cubic CuRh3Al4 (Im-3m, No. 229)
functional: PBEsol
mean atomic volume: 13.1 Å³ per atom

orthorhombic Zr2W2C3 (Imm2, No. 44)
functional: r2SCAN
intrinsic resistivity at 300 K: 75.9 micro-ohm cm

triclinic AuCuInGaTe3Se (P1, No. 1)
functional: r2SCAN
remark: doubtful: the gap is so narrow that the bands may be inverted
average electron effective mass: 0.05 m₀

CdSnPAs (I212121)
functional: HSE12
computed smallest valence-to-conduction band gap at the same k-point: 0.961 eV

tetragonal CaFe2Si2 (I4/mmm, No. 139), +2% [100] uniaxial strain, lateral dimensions fixed
functional: HSE12
electronic DOS in a window of about ±0.2 eV centered on the Fermi energy: 0.294 states/eV per atom
spin polarization around the Fermi energy: -21.51 %
highest spin magnetic moment among all atomic sites: 3.223 μ_B

SnPb5SiO8 (Imm2)
functional: PBEsol
ε_∞ (isotropic average): 5.405
static refractive index n(0) averaged over directions: 2.325

Hg3Zn2Se5 (Imm2)
functional: Stillinger-Weber (force field)
remark: without LO-TO splitting
highest Γ-point phonon frequency: 308 cm-1

NaLiMgS2 (I-4m2)
functional: PBEsol
average electron effective mass: 0.27 m₀